Computed values

GaHf2N (No. 194), (10-10) face, film thickness 13.8 Å / v2-sregTM / density of states within about 0.2 eV of the Fermi level: 0.505 states/eV per atom
Ru6TaTi5 (No. 71), (001) face, film thickness 13.0 Å / HSE06 / work function: 4.6 eV
Ir7Cu (Fm-3m), Au substituting for Cu, 1 in 4 / HSE06 / density of states within about 0.4 eV of the Fermi level: 0.813 states/eV per atom
Ga3In3P4Sb2 (No. 1), neutral gallium monovacancy (V_Ga) (next to 1 In, 1 P and 2 Sb), supercell size: 36 atoms / PBEsol / density of states within about 0.4 eV of the Fermi level: 0.248 states/eV per atom
CuIn2NiPd (No. 156) / TM / theoretical band gap: 0.0 eV
Ta3TiV6W2 (No. 160) / HSE12s / density of states within about 0.4 eV of the Fermi level: 0.873 states/eV per atom / energy of mixing from Ta2V3W and Ti2V3W in the R-3m structure: 1.442 meV/atom
LiLaPtSn (F-43m), Pd substituting for Pt, 1 in 8 / SOGGA11 (remark: doubtful: the cell isn't fully relaxed) / substitution energy: 0.4 eV
In3Mg5Sr2 (No. 115), neutral magnesium monovacancy (V_Mg) (site 4 of 4), 30-atom cell, μ_i = μ_i(pure element) / LDA (remark: doubtful: it includes the strain energy of another functional's geometry) / defect formation energy: 0.7 eV
In2S2Se (No. 166) / rMGGAC (remark: doubtful: the run may have ended in a false, metastable or unconverged electronic or spin state) / hole mass (harmonic mean over directions): 0.887 m_e
CoIrTa (No. 194), niobium at the tantalum position (Nb_Ta), 25% Nb doping / PBEsol / density of states within about 0.4 eV of the Fermi level: 0.685 states/eV per atom
HfPtSe3Te (No. 8), ultrathin sheet, thickness 1 layer / HSE06+D3(BJ) (remark: doubtful: it includes the strain energy of another functional's geometry) / energy of formation: -0.7 eV per atom
Bi3Se3O (P63/m), (0001) surface, 12.1 Å film / GAM (remark: doubtful: it includes the strain energy of another functional's geometry) / surface energy: 0.1 J/m²
Au2Cu (No. 139) / r2SCAN+rVV10 / density of states within about 0.2 eV of the Fermi level: 0.256 states/eV per atom / mean Fermi velocity: 11.07 10⁵ m/s
LuWO4 (P2/c), Re substituting for W, 1 in 4 / HSE06 (remark: doubtful: the cell isn't fully relaxed) / density of states within about 0.4 eV of the Fermi level: 0.009 states/eV per atom / net spin moment of the cell: 1 μB / largest spin moment on one atom: 1.672 μB
Pb3S4Sn (No. 166), (10-10) face, film thickness 6.0 Å / PBEsol / ionization potential: 4.3 eV
Au2Mg3Sc2Zn (No. 115), neutral antisite gold on the scandium sublattice (Au_Sc), 32-atom cell, μ_i = μ_i(pure element) / HSE06 (remark: doubtful: it includes the strain energy of another functional's geometry) / defect formation energy: 0.8 eV
Hf2Ta2S3Se5 (Pm) / r2SCAN+D3(BJ) / volume: 22 Å³ per atom
MoNb2Zn (No. 123), (110) face, film thickness 11.5 Å / optB86b-vdW / work function: 4.8 eV
ordered Hf0.6Ti0.4S2 (No. 12) / BEEF-vdW (remark: doubtful: it includes the strain energy of another functional's geometry) / energy of formation: -1.5 eV per atom
Ga9Mg2Zn (No. 123), cadmium at the gallium position (Cd_Ga) (site 3 of 4), on 1 of 18 sublattice sites / r2SCAN+D3(BJ)-ATM (remark: doubtful: it includes the strain energy of another functional's geometry) / substitution energy: 0.2 eV
Nb2W2S7Te (P1), neutral Nb vacancy (4-fold site), 24-atom cell / LDA / density of states within about 0.4 eV of the Fermi level: 0.383 states/eV per atom
Sc5Si3 (P63/mcm), Lu substituting for Sc (15-fold site), 1 in 30 / optB88-vdW / density of states within about 0.4 eV of the Fermi level: 0.682 states/eV per atom
spinel MgO4V2 (No. 227), rhenium at the magnesium position (Re_Mg), on 1 of 4 sublattice sites / r²SCAN (remark: not the ground state) / density of states within about 0.4 eV of the Fermi level: 0.419 states/eV per atom / spin polarisation near the Fermi level: 95.69 % / net spin moment of the cell: 17 μB / largest spin moment on one atom: 2.062 μB
Cd2PbSe4Zn (No. 8) / N12 (remark: doubtful: the gap is so narrow that the bands may be inverted) / mean electron mass: 0.18 electron masses